Calculations on TiSi2 in P21/m, monoclinic with PBEsol+DMFT yield a max. long-lived d moment (PM state) of 0.075 μB, an instantaneous d-shell moment (maximum over sites) of 1.633 μB and a mass enhancement m*/m of 1.099.